DFT results

hydroxylated monoclinic HfO₂(1̄11) with 2.3 terminal and 2.3 bridging OH/nm², reaction Fe(CO)5 → Fe(CO)4* + CO (neutral ligand's displacement), 1.31 nm² supercell; transition-state theory on ωB97M-V//r2SCAN+rVV10 (remark: not checked against measurements; its electronic state is in doubt); log10(k/s⁻¹) from the adsorbed state at 300 °C: -0.1; log10(k/s⁻¹) from the adsorbed state at 400 °C: 1.9
hydroxylated hexagonal-phase La₂O₃ (0001) (OH coverage = 10.0 nm⁻²), reaction O-H* + O-Ta(NMe2)4* → (O)2Ta(NMe2)3* + HNMe2 (later ligand exchange; following O-H* + Ta(NMe2)5 → O-Ta(NMe2)4* + HNMe2; the grafted Ta is bonded to one O of the surface), 1.20 nm² supercell; transition-state theory on HSE06-D3(BJ)//r2SCAN+rVV10 (remark: r2SCAN+rVV10 missed its lab check on barriers; the products lie above the transition state); lg(k/s⁻¹) at 100 °C: 8.1; lg(k/s⁻¹) at 200 °C: 9.0; lg(k/s⁻¹) at 300 °C: 9.6; lg(k/s⁻¹) at 400 °C: 10.1